Simulation summary

Compound	Symmetry	Case	Functional	Remark	Equilibrium activation energy for diffusion by the V vacancy mechanism, relative to its most stable site (V-rich limit) [eV]	Activation energy for V-vacancy-mediated diffusion at equilibrium under N-rich conditions, referenced to the most stable site [eV]
vanadium mononitride (VN)	No. 187	solute Nb atoms, rich limits from the elemental reference phases or the onset of spontaneous vacancy formation, neglecting secondary compound phases	r2SCAN	this method missed its lab check	6.92	4.21